Crystal  Symmetry  Case  Method  Remark  Result
Cd<sub>2</sub>MgTe<sub>3</sub>(010) surface  Cc  top layer MgCdTe<sub>2</sub>, then Cd<sub>2</sub>Te<sub>2</sub>, from the bulk band edges  r2SCAN+rVV10  -  VBM depth below vacuum 5.70 eV
orthorhombic BaCaGa4O8  Imm2, no. 44  point defect V_Ga  HSE06  -  (3+/2+) charge transition level above the VBM 0.83 eV; (3+/2+) charge transition level below the CBM 4.10 eV; (2+/+) charge transition level above the VBM 1.17 eV; (2+/+) charge transition level below the CBM 3.76 eV; (+/-) charge transition level above the VBM 2.32 eV; (+/-) charge transition level below the CBM 2.61 eV
Ag2 Mg1 S4 Sn1  No. 111  neodymium dopant on a silver site  HSE06  further charges may be stable; 4f levels left out  (2+/0) charge transition level above the VBM 0.90 eV; (2+/0) charge transition level below the CBM 0.70 eV
C<sub>5</sub>H<sub>10</sub>N<sub>7</sub>NaO<sub>2</sub>(010) surface  P-1  top layer H, then O  r2SCAN+rVV10  -  occupied surface-state level above the bulk VBM 0.14 eV; isotropic part of the surface stress tensor (positive for tension) 0.1 N/m
La6MoO12  R-3  -  r2SCAN  -  ΔH<sub>f</sub> -3.44 eV/atom
Ba5Si2N6  P212121  P on Si's site, site 4a at 0.19 0.38 0.15, in equilibrium with the phases into which the crystal would decompose  r2SCAN with HSE06 band edges  further charges may be stable  defect formation enthalpy with the Fermi energy at midgap -0.06 eV
RhIrBr6  C2  -  r2SCAN+rVV10  -  E<sub>exf</sub> per unit area 15.1 meV/Å²; layer exfoliation energy (ΔE<sub>exf</sub>) 65 meV per atom; ionization potential of the 2D sheet 6.21 eV
FeCo2B  Pnma  (110) surface, ending in CoB over FeCo  r2SCAN  -  isotropic part of the surface stress tensor (positive for tension) 2.4 N/m